First-principles data

At the GFN1-xTB (tight binding) level, a neutral C-on-Si antisite (next to 4 Ge) in Si2Ge5C (P3m1) (32-atom cell) shows a DOS within ~0.4 eV of E_F of 0.176 states/eV per atom.
According to GGA-PBEsol, a neutral Pd-on-As antisite in Pd5InAs (P4/mmm) (28-atom cell) (remark: doubtful) has a DOS within ~0.4 eV of E_F of 0.466 states/eV per atom.
At the TPSS level, Pb incorporated on the Li sublattice (site 2 of 2) in Li₂CdSiGe₂ (R3m) (site fraction 1/8) shows a DOS within ~0.4 eV of E_F of 0.273 states/eV per atom.
At the r²SCAN+SOC level, a neutral Mo-on-W antisite in W2Mo (P-3m1) (27-atom cell) shows a DOS within ~0.4 eV of E_F of 0.462 states/eV per atom.
At the MS2 level, Ge3C (P-4m2) shows a DOS within ~0.4 eV of E_F of 0.106 states/eV per atom.
According to GGA-PBE, Ga incorporated on the Si sublattice in orthorhombic IrSi (site fraction 1/16) has a DOS within ~0.4 eV of E_F of 0.379 states/eV per atom.
According to rev-vdW-DF2, Al substituting for Ge in TiTaSiGe (Pmm2) (12.5% Al) has a DOS within ~0.4 eV of E_F of 0.515 states/eV per atom.
According to GGA-PBE, Sn₃Ge₅ (R3) has a DOS within ~0.4 eV of E_F of 0.393 states/eV per atom.
According to PW91, S substituting for N (next to 1 Hf, 4 Ti and 1 Zr) in Hf2ZrTi3N6 (P2/m) (16.7% S) has a DOS within ~0.4 eV of E_F of 0.462 states/eV per atom.
According to r²SCAN+D3(BJ)-ATM, Ga substituting for Sb in pyrite-type PtSb2 (Pa-3) (1 in 32) has a DOS within ~0.4 eV of E_F of 0.198 states/eV per atom.
According to rev-vdW-DF2, TaMoS₂Te₂ (P6̄m2) (remark: doubtful) has a DOS within ~0.4 eV of E_F of 0.565 states/eV per atom.
According to GGA-PBEsol, Ti substituting for Mo (6-fold site) in Nb3Mo3Al2C4 (P-3m1) (11.1% Ti) has a DOS within ~0.4 eV of E_F of 0.416 states/eV per atom.